ωB97M-V//ωB97X-D3(BJ) gives the gas-phase electron-impact dissociative ionization e + CH3CHFCH3 → CH3CHF⁺ + CH3 + 2e (parent molecule: 2-fluoropropane) a 0 K thermochemical threshold energy of 11.66 eV.
r2SCAN-D4//ωB97X-D3(BJ) predicts that the reaction IrF3(NH2)(g) + e⁻ → IrF3(g) + NH2⁺(g) + 2e⁻ (remark: not checked against measurements) has a 0 K thermochemical threshold energy of 14.45 eV.
r2SCAN-D4//ωB97X-D3(BJ) gives H-atom loss on electron ionization of gaseous AsHBr2 (products: AsBr2⁺ + H + 2 e⁻) (remark: not checked against measurements) a 0 K thermochemical threshold energy of 11.04 eV.
PBE0-D3(BJ)//ωB97X-D3(BJ) gives the gas-phase dissociative ionization e⁻ + In(vinyl)3 → In(vinyl)2 + C2H3⁺ + 2 e⁻ (remark: not checked against measurements) a 0 K thermochemical threshold energy of 11.67 eV.
PBE0-D3(BJ)//ωB97X-D3(BJ) predicts that the gas-phase dissociative ionization e⁻ + SiMe(OEt)2 → SiMe(OEt) + OEt⁺ (rearranged) + 2 e⁻ (remark: not checked against measurements) has a 0 K thermochemical threshold energy of 9.69 eV.
CCSD(T)//ωB97X-D3(BJ) gives the ionizing collision of an electron with a free RhOBr2 molecule producing RhBr2 + O⁺ + 2e (remark: not checked against measurements; some of this molecule's thresholds have a large triples correction) a 0 K thermochemical threshold energy of 17.30 eV.
ωB97M-V//ωB97X-D3(BJ) gives the gas-phase dissociative ionization e⁻ + CHF=CF → CHF + CF⁺ + 2 e⁻ (parent molecule: 1,2-difluorovinyl radical) (remark: not checked against measurements) a 0 K thermochemical threshold energy of 13.44 eV.
PBE0-D3(BJ)//ωB97X-D3(BJ) gives dissociative electron attachment to gas-phase InFI yielding InI⁻ + F (remark: not checked against measurements) a 0 K thermochemical threshold energy of 2.12 eV.
ωB97M-V//ωB97X-D3(BJ) gives the gas-phase dissociative electron attachment e⁻ + Ru(EtCp)Me → RuMe + EtCp⁻ (remark: not checked against measurements) a 0 K thermochemical threshold energy of 2.23 eV.
ωB97M-V//ωB97X-D3(BJ) gives the gas-phase ion-pair formation e⁻ + YCl3(AsH3) → YCl2(AsH3)⁺ + Cl⁻ + e⁻ (remark: not checked against measurements) a 0 K thermochemical threshold energy of 7.74 eV.
ωB97M-V//ωB97X-D3(BJ) gives the polar dissociation of an isolated SnH(OH)3 molecule to Sn(OH)3⁺ and H⁻ by electron impact (remark: not checked against measurements) a 0 K thermochemical threshold energy of 10.34 eV.
r2SCAN-D4//ωB97X-D3(BJ) predicts that the gas-phase dissociative ionization e⁻ + AlMe2(dmp) → AlMe(dmp) + CH3⁺ + 2 e⁻ (dmp: 3-dimethylaminopropyl) (remark: not checked against measurements) has a 0 K thermochemical threshold energy of 13.51 eV.